Computed values

Formula, Space group, Case, Functional, Result
V3Pd25In4, Fm-3m, -, r2SCAN, D_calc 11.07 g/cc; energy relative to competing phases 58 meV per atom; E_coh 4.26 eV/atom; electronic DOS g(EF) 0.68 per eV per atom
AcP, R-3m, -, r2SCAN, ΔHf -1.7 eV/atom
IrSi64, "R-3m, #166", -, r2SCAN, ΔHf 0.0 eV/atom
RhIr3P2, "I41md, #109", (101) slab, r2SCAN, E_surf 1.9 J m-2
MgCo8Al7, "Pm-3m, #221", -, r2SCAN, net spin moment 0.0 μB/atom
Zr2GeSiAsTe, "P4/nmm, #129", -, r2SCAN, incompressibility 101 GPa
YCu3O6, "C2/m, #12", (001) slab, r²SCAN+U+rVV10, E_surf 0.6 J m-2
VFeB6, "Pmmn, #59", -, r2SCAN, atomic volume 7 Å³ per atom
Cr3Ru2HgGe, "P4/nmm, #129", -, r2SCAN, D_calc 10.02 g/cc; energy relative to competing phases 288 meV per atom; E_coh 3.80 eV/atom; electronic DOS g(EF) 0.68 per eV per atom
Sr23LaBiTe7O48, P-1, -, r²SCANh, atomic volume 15 Å³ per atom
FeCo6Ge3, "P21/m, #11", -, r2SCAN, maximum atomic magnetic moment μ_max 3.14 Bohr magnetons; μ_0M_s 1.16 T; Fermi-level spin polarization magnitude 12 %; FM stabilisation energy against the most favourable competing order 41 meV per magnetic atom
ScZr2Pd2, "I4/mmm, #139", -, r2SCAN, net spin moment 0.0 μB/atom
BaGa, "Cmcm, #63", -, r²SCAN+rVV10, D_calc 5.03 g/cc; E_coh 3.08 eV/atom; electronic DOS g(EF) 0.823 per eV per atom
FeAl3O6, "R3, #146", "ion: Cu, by: interstitial, directions: 1", a learned potential (on structures that it relaxed and DFT didn't), MLFF-predicted migration energy Em of Cu_i along the easiest route 1.17 eV
Nb4N5, "P-6m2, #187", -, r2SCAN, ΔHf -1.1 eV/atom
GdV3O6, C2/m, -, r2SCAN, maximum atomic magnetic moment μ_max 6.85 Bohr magnetons; μ_0M_s 0.00 T; FM stabilisation energy against the most favourable competing order -74 meV per magnetic atom